Compound  Space group  System  Functional  Remark  Result  observed
SnSi$_5$C$_6$  #25  -  HISS  -  theoretical min. direct gap 2.243 eV; m$_h$* (harmonic average over directions) 0.549 m_e; polycrystalline shear modulus in the Voigt-Reuss-Hill approximation 188.6 GPa; Young's modulus (Voigt–Reuss–Hill average) 443.3 GPa; ν (Hill average) 0.175; Vickers hardness (empirical model) 28.48 GPa  -
Be4CdTe5  I-4m2  -1.6% uniaxial strain along [001]  GGA-PBEsol  -  volume per atom 24.0 Å³/atom  -
Li$_3$H$_3$I$_2$ClBr$_3$  #8  -  DD-r2SCANH+SOC  -  theoretical min. direct gap 6.823 eV  -
KCrO$_2$ (potassium chromite)  #63  -  PBEsol+U  -  maximum atom-resolved spin moment 2.982 μ_B  -
AsP5  Cm  -  rev-vdW-DF2  doubtful: the gap is so narrow that the bands may be inverted  average electron effective mass 0.34 m_e  -
In$_2$Ga$_2$STe$_3$  #156  (0001) biaxial strain, ε = -1.5%  r2SCAN+D3(BJ)  -  lowest optical-branch frequency at the BZ center (negative for an imaginary mode) 16.80 cm-1  -
Ni2PdZn3  P4/mmm  -  MACE-MPA-0 (machine-learned potential)  -  E$_{form}$ -0.35 eV atom⁻¹  -
Cd$_6$Te$_5$Se  #8  (010) biaxial strain, ε = +2.25%  MACE-MPA-0 (machine-learned potential)  -  strain energy E$_s$ 6.178 meV atom⁻¹; average of the two in-plane principal stresses (tension taken as positive) 1.247 GPa  -
NaScTiPbO$_6$  #146  -  SG4  -  one-third of the trace of the high-frequency dielectric tensor 5.745; static refractive index n(0) averaged over directions 2.397; double refraction (n$_e$ − n$_o$) -0.026  -
Rb2PdAsP  P21/m  +2.4% biaxial strain in the (001) plane  r²SCAN  -  static dielectric constant 11.9  -
Hf2RuAu  Fm-3m  -  RPA@r2SCAN  -  E$_{form}$ -0.44 eV atom⁻¹  -
SrCuAsF  #129  [100], [001] shear strain component = +3.38%  HSEsol  -  DOS within ~0.2 eV of E$_F$ 0.287 states/eV per atom; strain energy E$_s$ 2.606 meV atom⁻¹; shear stress component 1.428 GPa  -
A15 Mo$_3$Ga  #223  -  PET-OMAD-S (machine-learned potential)  without LO-TO splitting  highest-frequency Γ mode without LO–TO splitting 265 cm-1  -
NiCuSn4  P4/mmm  -  HSE12s  -  C$_{33}$ 118.2 GPa; C$_{44}$ 20.82 GPa; ν (Hill average) 0.378; longitudinal sound speed in the polycrystalline material 3.665 km s⁻¹; transverse elastic wave velocity in the polycrystal 1.625 km s⁻¹; Debye temperature Θ$_D$ from the average sound velocity 197.5 K  -
ZrTi$_3$Ta$_4$Si$_4$  #107  -  r2SCAN+SOC  -  DOS within ~0.4 eV of E$_F$ 0.500 states/eV per atom; energy of mixing ΔE$_{mix}$ (reference states: ZrTaSi and TiTaSi, both in space group P4/nmm) 14.04 meV atom⁻¹  -
Mn$_2$AgAl$_3$  #123  -  GGA-PBEsol  -  cell parameter a 2.767 Å; c 10.77 Å; theoretical density 6.016 g/cm^3; mean distance to the closest neighbouring atom 2.588 Å; average distance d$_{avg}$ from Mn to the 8 nearest atoms 2.558 Å  -
HgPSeS$_2$  #12  -  PET-OMAD-S+D3(BJ) (machine-learned potential)  -  lowest optical-branch frequency at the BZ center (negative for an imaginary mode) -33.57 cm-1  -
In$_4$PAsSb$_2$  #25  pressurized to 1.5 GPa  r2SCANh  -  theoretical min. direct gap 0.628 eV  -
SrMg2InGe  I4mm  -  GGA-PBEsol  -  C$_{33}$ 90.19 GPa; C$_{44}$ 37.77 GPa; intraband plasma frequency ω$_p$ (isotropic average) 4.152 eV; intraband plasma energy for polarisation parallel to the basal plane 4.660 eV; ω$_p$ ∥ c 2.878 eV; directionally averaged resistivity–mean free path product 22.87 10⁻¹⁶ Ω m²  -
Sr$_2$Mg$_2$Au$_2$Si$_3$Ge  #5  -  AM05  doubtful: it includes the strain energy of another functional's geometry  E$_{form}$ -0.53 eV atom⁻¹  -
BaSbAsO$_6$  #149  -  PET-OMAD-S+D3(BJ) (machine-learned potential)  -  volume per atom 14.5 Å³/atom  -
MnFeAl$_2$  #123  -  LDA (VWN)  -  DOS within ~0.2 eV of E$_F$ 0.864 states/eV per atom; ⟨v$_F$⟩ 2.636 10⁵ m/s; spin polarization P close to the Fermi level -46.78 %; maximum atom-resolved spin moment 2.107 μ_B  -
Al3GaGeAs2Se  Cm  -  GGA-PBEsol  -  compression modulus 65 GPa  -
CdZnSi$_2$SbP$_3$  #1  -  HSE  -  theoretical min. direct gap 1.598 eV  -
CaO (calcium oxide)  #194  (0001) biaxial strain, ε = +0.75%  r2SCAN+D4  -  theoretical min. direct gap 3.932 eV  unstrained CaO (NaCl type, Fm-3m): smallest direct gap 6.88 eV (single crystal, 2 K, direct gap at X point)
CsAlC$_2$S$_2$O$_4$  #2  -  r²SCAN  -  m$_h$* (harmonic average over directions) 1.815 m_e; Γ-point frequency of the computational cell's topmost phonon branch 1474 cm-1  -
LaPtI  #164  -  r2SCAN+D3(BJ)  -  volume per atom 32.4 Å³/atom  -
Ag$_5$In  #155  -  GGA-PBEsol  -  C$_{33}$ 172.8 GPa; C$_{44}$ 24.15 GPa; intraband plasma frequency ω$_p$ (isotropic average) 7.402 eV; intraband plasma energy for polarisation parallel to the basal plane 7.155 eV; ω$_p$ ∥ c 7.871 eV; directionally averaged resistivity–mean free path product 10.98 10⁻¹⁶ Ω m²  -
PbSnSSe  #11  -  r²SCAN  -  average distance d$_{avg}$ from S to the 6 nearest atoms 2.982 Å  -
AgZnSO$_4$F  #15  -  r2SCAN+D3(BJ)-ATM  -  theoretical min. direct gap 3.170 eV  -
PbCl2  P21/m  -  HSE  -  lowest optical-branch frequency at the BZ center (negative for an imaginary mode) 35.55 cm-1  -
La5LuIn2N2  I4/mmm  -  r2SCAN+SOC  -  E$_{form}$ -1.04 eV atom⁻¹  -